Simulation summary

Crystal & Space group & Case & Theory & E$_{surf}$ [J m⁻²] \\
\hline
BaCoNiAs$_2$ & I$\bar{4}$m2 & (100)-oriented surface, 8.1 Å thin film & DFT-PBE & 0.65 \\